Compound & Space group & Case & Functional & Remark & Result \\
\hline
2H-molybdenum(IV) telluride & P6$_{3}$/mmc & interstitial aluminum atom, dopant-favourable growth limit, μ_Al − μ_Al(elemental) = -0.78 eV & r2SCAN+rVV10 with HSE06 band edges & a lower state may be missing; not checked against measurements & formation energy with Fermi level at valence band top (charge 0) 2.57 eV; formation energy with Fermi level at valence band top (charge -1) 3.14 eV \\
diantimony tritelluride & - & tellurium recoil atom, tetradymite structure, 6-fold coordinated by Sb, 140-atom supercell at 0 K, r2SCAN+rVV10 lattice constants, recoil ~3° from [11$\bar{2}$0] and 45° from a bond direction, impact parameter 0.2 Å with the Te atom 4.3 Å ahead & r2SCAN molecular dynamics & not checked against measurements; may depend on the cell's size, as an interstitial ended nearer an image of its vacancy & energy stored in the relaxed damage (after a recoil of 22.6 eV) 3.93 eV \\
reaction AlH3(N(CH3)3)* → AlH3* + N(CH3)3* on Al-terminated RuAl(100) precovered with 2.5 acac per nm² & - & 1.61 nm² cell, acac: acetylacetonate & optB88-vdW//rev-vdW-DF2 & the same calculation in rev-vdW-DF2 missed its lab check on clean surfaces' barriers; the barrier may be too high, as the path starts above the reactants' lowest state & activation barrier from the adsorbed reactant 0.99 eV; energy of the transition state relative to the gas-phase reactant -0.89 eV \\
pristine Cu(100) & - & Si atom (bonded to 3 C and Cl) of intact adsorbed SiMe3Cl, areal coverage of 0.99 per square nanometer & r2SCAN on r2SCAN+rVV10 geometries & the hole is probably overscreened in this small cell & Bader charge of Si (with the core hole, counting its charge) 1.78 e; adsorbate's gain of Bader electrons with the core hole (which overstates the charge transfer) 0.49 \\
oxygen-vacancy–fluorine complex near the interface of an amorphous HfO$_{2}$ film on amorphous SiO$_{2}$ & - & 5.5 angstroms inside the SiO$_{2}$ (amorphous) from interface 1 & r²SCAN & one site in one model; not checked against measurements & binding energy (positive if bound) relative to interstitial F 4.8 Å into the amorphous SiO2 (Fermi level at the VBM of amorphous HfO2) 4.83 eV; binding energy (positive if bound) relative to interstitial F 4.8 Å into the amorphous SiO2 (Fermi level at mid-gap of amorphous HfO2) 1.63 eV; binding energy (positive if bound) relative to interstitial F 4.8 Å into the amorphous SiO2 (Fermi level at the CBM of amorphous HfO2) -0.54 eV \\
pristine Ta(110) & - & surface Ta atom (bonded to 10 Ta, and to 2 Cl and W of the adsorbate; 0.2 Å above the adsorbate-free surface's top heavy atom) beside reacted WCl5 (split into ClW (on Ta) and 4 × Cl (on Ta)), areal coverage of 0.81 per square nanometer & PBEsol ΔSCF on r2SCAN+rVV10 geometries & its lab check passed, but had no case like this; other products may be lower & core-level Ta 4f7/2 binding energy (from the Fermi level, calibrated to one measured line) 22.42 eV; core-level Ta 4f7/2 binding-energy shift (relative to the substrate's own line) 0.86 eV \\
Ga$_{2}$O$_{3}$ in the amorphous phase & - & O atom (bonded to 3 Ga at 1.82 to 2.11 Å), undefected host, quenched structure no. 5 & HSE06 on r2SCAN geometries & such values missed their lab check; a learned potential made the glass & quadrupole coupling C_Q of ¹⁷O 4.88 MHz \\
amorphous In-Ga-Zn-O (In:Ga:Zn = 2:1:2) & - & Ga atom (bonded to 4 O and 1 H; to 4 O without the defect; 1.77 Å from the defect) at interstitial H (charge -1; as H on metal; nearest metals Zn at 1.6 Å, Ga at 1.8 Å, In at 2.8 Å, In at 3.1 Å and In at 3.3 Å) & r²SCAN & such values missed their lab check; a learned potential made the glass; usually not the lowest form at this charge & quadrupole coupling C_Q of ⁷¹Ga 13.5 MHz; field-gradient asymmetry η 0.42 \\